DFT results

Calculations on a hydrogen–fluorine defect pair (H_i–F_O) in monoclinic hafnium oxide (space group P2_1/c, no. 14) (charge +1, spin 1/2, on the O site with 3 Hf at a mean 2.08 Å, about C1 symmetry, nucleus: Hf with 7 O at 2.03 to 2.29 Å, 3.53 Å from the atom with the most spin) with PBEsol on HSE06 geometries (remark: this charge is never the stable one) yield a net spin within the atom's Voronoi cell of 0.018 electrons.
With transition-state theory with Eckart tunneling on PW6B95-D3(BJ)//ωB97X-D3(BJ), we obtain for the gas-phase reaction Si(CH3)3(NHSi(CH3)3) + Si(OH)(CH3)(OSiH3)2 → Si(CH3)(OSiH3)2(OSi(CH3)3) + Si(CH3)3(NH2) (second reactant: a molecular model of a silanol beside a methyl; surface modeled: a low-k organosilicate) (remark: not checked against measurements) a log10 of the bimolecular rate constant in cm³/(molecule·s) at 100 °C (high-pressure limit) of -26.9, a log10 of the bimolecular rate constant in cm³/(molecule·s) at 200 °C (high-pressure limit) of -25.1, a log10 of the bimolecular rate constant in cm³/(molecule·s) at 300 °C (high-pressure limit) of -23.9 and a log10 of the bimolecular rate constant in cm³/(molecule·s) at 400 °C (high-pressure limit) of -23.1.
Calculations on HfO2 in the polar orthorhombic phase (space group Pca2_1, No. 29) with uncompensated V_O on 4.69% of O sites (at zero stress, Hf32O61 supercell without domain walls, tensor axes: 1 long axis, 3 along P (P = 0 in fluorite)) with hybrid DFT (HSE06) (remark: not checked against measurements) yield a piezoelectric coefficient d33 of -3.0 pm/V, a piezoelectric coefficient d31 of -2.8 pm/V, a piezoelectric coefficient d32 of -1.4 pm/V, a piezoelectric coefficient d15 of -2.4 pm/V, a piezoelectric coefficient d24 of 5.8 pm/V and a d33,f (clamped film, along c) of -4.22 pm/V.
Calculations on CH3NCH2 on Si-terminated tetragonal MoSi2(112) with r²SCAN+rVV10//rev-vdW-DF2 (remark: the same calculation in rev-vdW-DF2 missed its lab check on binding energies) yield a harmonic Gibbs free energy of adsorption at 10 Pa and 200 °C of -0.46 eV, a harmonic Gibbs free energy of adsorption at 10 Pa and 300 °C of -0.18 eV and a harmonic Gibbs free energy of adsorption at 10 Pa and 400 °C of 0.09 eV.
With r²SCAN+rVV10, we obtain for the reaction Si-N + HF → Si-F + H-N of one molecule with one Si-N bond in a-SiN:H with 20 at.% H (Si44N62H26 model) (attack at Si 4-fold coordinated by N, leaving N 3-fold coordinated by Si at 120° and 128° to the reacting bond, one 1.86 Å bond chosen for low product energy) (remark: the glass is a bond-switching model) a zero-point vibrational energy correction for the pre-reactive complex with respect to the separated molecule and glass of 0.09 eV, a ZPE of the transition state minus that of the free gas and the empty glass of 0.03 eV and a ZPE correction to ΔE_rxn (relative to the separated gas molecule and glass) of 0.16 eV.
Calculations on the reaction AsH2(NH2)(g) + e⁻ → AsH2(g) + NH2⁻(g) with B2GP-PLYP-D3(BJ)//ωB97X-D3(BJ) (remark: not checked against measurements) yield a 0 K thermochemical limit for the reaction of 2.01 eV.
Calculations on a surface O atom (bonded to 2 W; 2.2 Å below the surface's top heavy atom; one of 8 alike) of bare, unpassivated (001) surface of the monoclinic polymorph of WO3 with r²SCAN on r²SCAN+rVV10 geometries yield a ground-state Bader charge of O of -1.09 e, a final-state Bader charge of O, including the core-hole charge of -0.70 e and a full span of initial-state O 1s XPS shifts within the set of like atoms (highest − lowest) of 0.07 eV.
With RPBE, we obtain for 4-atom Mo cluster on the Cu(100) surface (most stable structure located, not reacted with the substrate) (remark: the same calculation in r2SCAN+rVV10 missed its lab check) a cluster binding energy per atom vs. separated adatoms on the surface (positive = bound) of 1.83 eV, a dissociation energy for loss of one atom as an isolated adatom of 2.74 eV, a per-atom energy with the bulk metal as zero of 1.65 eV, a mean adsorption energy per atom relative to free atoms (positive = exothermic) of 4.01 eV and an E_frag (2 + 2 atoms, fragments adsorbed) of 1.86 eV.
With DFT (r2SCAN), we obtain for an O atom (bonded to 1 In and 2 Ga; 3.67 Å from the defect) at an O vacancy holding two H (charge 0; as two H on metals; the missing O was bonded to 2 In and 1 Ga; nearest metals Ga at 1.8 Å, In at 2.3 Å, In at 2.4 Å, Ga at 3.2 Å and Ga at 3.4 Å) in low-density non-crystalline InGaZnO4 (mass density 5.24 g/cm³) (remark: not checked against measurements; a learned potential made the glass; with the core hole its sign may differ) an initial-state O 1s core-level binding energy shift relative to the O average in the defect-free film of 0.31 eV and an initial-state ΔBE(O 1s) vs. the same atom without the defect of -0.01 eV.
Calculations on anatase TiO2 with 2 La for Ti and 1 O vacancy in 8 formula units (lowest arrangement found, stress-free, space group P1, the ideal anatase cell's axes a ≤ b) with DFT-LDA (remark: not checked against measurements; the anatase cell is probably only metastable; the anatase cell is partly reconstructed; an anion lies between two sites, so this means little; includes local shifts around the defects) yield an average polar displacement of Ti along a of 0.003 angstrom, an average Ti polar off-centering along b of 0.106 angstrom, an average Ti polar off-centering along c of 0.142 angstrom and an ionic contribution to the polarization based on formal charges of 27.5 μC cm⁻².
Calculations on HCOOH* dissociation to CHOH* and O* on the Ru(0001) surface with 1.3 preadsorbed EtCp ligands per nm² (lateral cell area: 1.59 nm²) with harmonic transition-state theory on rev-vdW-DF2 (remark: this method missed its lab check on clean surfaces' barriers; any barrier to entering the layer is left out) yield a base-10 logarithm of the reaction probability per incident gas molecule at 300 °C, if not blocked by the layer of -3.0.
Calculations on the reaction Si-O + H2O → Si-OH + H-O of one molecule with one Si-O bond in amorphous carbon-doped silicon oxide (SiCOH) with a methyl/Si molar ratio of one third (represented by Si30C10O55H30) (attack on the Si of an SiO4 unit at one 1.62 Å bond chosen for a low saddle point, leaving O shared by 2 Si with a bridging angle of 122°) with r²SCAN on r²SCAN+rVV10 geometries (remark: not checked against measurements; the glass is a bond-switching model) yield an encounter complex energy relative to the infinitely separated molecule and glass of -0.28 eV.